## Al3SeS (space group No. 10)
r2SCAN+SOC results
formation energy from the elements: -0.38 eV/atom

## TiSi5C6 (space group P3m1)
r2SCAN+D3(BJ)-ATM results
atomic volume: 10.7 A^3/atom

## LaRh2Si2P (space group No. 139)
LDA results
density of states N(E) averaged over approximately EF ± 0.2 eV: 0.452 states/eV per atom

## CaMg3 (space group No. 225)
r2SCAN results
atomic volume: 25.9 A^3/atom

## CsInRuH6 (space group No. 149)
PBEsol results
remark: without LO-TO splitting
highest Γ-point phonon frequency: 1956 cm-1

## InAlSb2 (space group No. 115), (001) in-plane biaxial strain of +1%
PBEsol on HSE06 bands + SOC results
directionally averaged electron mobility at 300 K: 7936 cm²/(V s)
average electron mobility μe parallel to the strain plane at 300 K: 7842 cm²/(V s)
electron mobility μe normal to the strain plane at 300 K: 8125 cm²/(V s)
direction-averaged hole drift mobility at 300 K: 360.0 cm²/(V s)
μh (strain-plane average, 300 K): 356.8 cm²/(V s)
hole drift mobility perpendicular to the plane of strain (T = 300 K): 366.6 cm²/(V s)
expt.: unstrained Al0.5In0.5Sb (alloy, F-43m): hole mobility 80 cm²/(V s) (298 K)

## BaNiSn2 (space group No. 166)
PBEsol results
atomic volume: 26.2 A^3/atom

## ZrTa2Rh9 (space group No. 164), +2% axial strain in the [11-20] direction
optB86b-vdW results
density of states N(E) averaged over approximately EF ± 0.4 eV: 0.722 states/eV per atom

## MgAl2GeN4 (space group I-42m)
GW (G0W0@HSE06) results
theoretical smallest direct gap: 5.263 eV

## SrCu2SiSe4 (space group I-42m)
PBEsol results
formation energy from the elements: -0.70 eV/atom

## InGaBi2S2 (space group No. 8)
r2SCAN results
remark: doubtful: it includes the strain energy of another functional's geometry
InBiS–GaBiS mixing energy (C2/m endmembers as reference): 4.287 meV atom⁻¹

## Bi2STeI2 (space group No. 156)
rVV10 results
bulk elastic modulus: 24 GPa

## YNiSi2 (space group No. 38)
PBEsol results
theoretical bandgap energy: 0.00 eV

## Al4PAs2Sb (space group No. 160), +1% axial strain in the [0001] direction
HSE06 results
theoretical bandgap energy: 1.03 eV

## Rb2TiCl6 (space group P-3m1)
RS-DDH results
theoretical bandgap energy: 4.68 eV

## YPtZnAl2 (space group I4mm)
HSE06 results
formation energy from the elements: -0.86 eV/atom